formula & symmetry & method & volume [Å^3/atom] \\
\hline
CaPd2Al2 & I4/mmm & r²SCAN & 18.9 \\
Ta$_2$MnCo$_3$ & R$\bar{3}$m, No. 166 & r²SCAN & 12.9 \\
Ta$_2$NbPt$_3$ & Pmma, No. 51 & r²SCAN & 16.2 \\
NaPtAlO$_4$ & Imma, No. 74 & r²SCAN & 11.1 \\
Ba2Ca3Pd4 & P21/c & r²SCAN & 27.4 \\
C9H14N4NiS4 & P-1 & r²SCAN+rVV10 & 10.4 \\
Ta2V3P2 & C2/m & r²SCAN & 14.0 \\
SrRh$_6$Ge$_3$Si & P$\bar{6}$m2, No. 187 & r²SCAN & 15.4 \\
Zn$_5$Ga$_3$ & P4/mmm, No. 123 & r²SCAN & 15.5 \\
MnPdRhS$_4$ & Imma, No. 74 & r²SCAN & 17.4 \\
BaMgSn$_2$ & Pnma, No. 62 & r²SCAN & 31.8 \\
Ba3AlSi2 & P21/c & r²SCAN & 35.8 \\
Ba7AgBi2O2 & I4/mmm & r²SCAN+rVV10 & 34.8 \\
RuAuAl$_2$ & Cmmm, No. 65 & r²SCAN & 14.4 \\
NaAg$_2$RhF$_6$ & R$\bar{3}$, No. 148 & r²SCAN & 13.4 \\
KLi2NpI6 & R3 & r²SCAN+rVV10 & 37.7 \\
Mn2F7 & C2/m & r²SCAN+U & 13.3 \\
YNi$_2$Sn$_2$ & P4/nmm, No. 129 & r²SCAN & 19.1 \\
RhGa2Ge & Cmcm & r²SCAN & 16.1 \\
C$_{15}$H$_{22}$O$_2$ & C2, No. 5 & r²SCAN+rVV10 & 8.1 \\
YPdAl & P2$_1$/m, No. 11 & r²SCAN & 19.9 \\
Zr$_4$InN$_2$ & Cmcm, No. 63 & r²SCAN & 16.6 \\
Pd$_6$Ag$_5$Bi & Immm, No. 71 & r²SCAN & 16.7 \\
ScCuGa2 & Cmcm & r²SCAN & 16.4 \\